Calculations on Al3Pd4Ti(11-20) [R-3m, No. 166] (t_film = 8.7 Å) with MACE-MPA-0 (machine-learned potential) yield an E_surf of 1.21 J/m².
Calculations on Mo4S5Se2Te [Pm, No. 6] with HSE06+D3 yield an average layer-to-layer distance of 6.516 Å.
With HSE06, we obtain for titanium-site silver in titanium disulfide (TiS2) [I4_1/amd, No. 141] (site fraction 1/8) (remark: doubtful: it includes the strain energy of another functional's geometry) a ΔE_sub of 6.48 eV.
With PBEsol, we obtain for Al2Rb2Se3S [P1, No. 1] a mean atomic volume of 30.1 A^3/atom.
Calculations on Ga6Ba2SiGe [Amm2, No. 38] with PBEsol yield a mean atomic volume of 22.0 A^3/atom.
Calculations on arsenic-site tin in Sc2PAs [P4/mmm, No. 123] (site fraction 1/8) with r2SCAN yield a ΔE_sub of 3.04 eV.
With MACE-MPA-0 (machine-learned potential), we obtain for Hf2TaNbCr2N6 [C2] a mean atomic volume of 10.6 A^3/atom.
With r²SCAN+rVV10, we obtain for MnPbAgLiCl6 [R3, No. 146] a CBM effective mass of 1.66 m₀.
With PBEsol, we obtain for Cu2CoRu [P4/mmm, No. 123] a density of states within about 0.4 eV of the Fermi energy of 1.176 states/eV per atom, a spin polarisation near the Fermi level of -34.33 % and a max. atomic spin moment m_s of 1.729 Bohr magnetons.
With r2SCAN, we obtain for Pt6Ge3Si(010) [Amm2, No. 38] (t_film = 5.2 Å) a mean nearest-neighbour (NN) spacing of 2.461 Å, a vertical distance between the film's topmost and bottommost nuclei of 3.407 Å and a shortest interatomic distance of 2.329 Å.
With PET-OMat-S (machine-learned potential), we obtain for NiMoNb3Ti [I4/mmm, No. 139] a ΔE_f of -0.11 eV atom⁻¹.
Calculations on the (100) surface of CaCu9Cd2 [P4/mbm] (4.1 Å film) with r2SCAN yield an E_surf of 1.39 J/m².